Simulation summary

InAlS2Se in Cmc21
functional: r2SCAN+D3(BJ)
formation enthalpy: -0.99 eV per atom

Hf2PdSb3 in P-4m2
functional: r²SCAN
formation enthalpy: -0.53 eV per atom

Ti4SnSiC2 in P-6m2
functional: PET-OMat-S (machine-learned potential)
formation enthalpy: -0.78 eV per atom

Cd2SnPbP3As in P1
functional: MACE-MPA-0 (machine-learned potential)
formation enthalpy: 0.00 eV per atom

ScAl2BN4 in P2/m
functional: GGA-PBEsol
formation enthalpy: -0.86 eV per atom

In4BiAs2Sb in P-4m2
functional: GGA-PBEsol
formation enthalpy: -0.07 eV per atom

AgIn3As2Te2 in P-4m2
functional: PET-OMat-S (machine-learned potential)
formation enthalpy: -0.26 eV per atom

VCrB2 in Cm
functional: GGA-PBEsol
formation enthalpy: -0.74 eV per atom

TaC in P-62m
functional: SCAN
formation enthalpy: -0.14 eV per atom
experimental value: TaC (Fm-3m): formation enthalpy = -144.1 kJ/mol (298 K)

C2H8ClNOPb in P-1
functional: PBEsol+D3(BJ)
remark: doubtful: it includes the strain energy of another functional's geometry
formation enthalpy: -0.15 eV per atom

Hg2Ge2PAs3 in C2
functional: SG4
formation enthalpy: 0.06 eV per atom

Mg2Cd3ZnS6 in P2/m
functional: PET-OMAD-S (machine-learned potential)
formation enthalpy: -0.83 eV per atom

LaPtAuAl2 in P4/nmm
functional: GGA-PBEsol
formation enthalpy: -0.94 eV per atom

SnPb4CGe4 in I-4m2
functional: r²SCAN
formation enthalpy: 0.50 eV per atom

BaAl2HfO6 in P4/mmm
functional: SevenNet-0 (machine-learned potential)
formation enthalpy: -2.88 eV per atom

Nb2Se5 in C2/m
functional: GGA-PBEsol
formation enthalpy: -0.44 eV per atom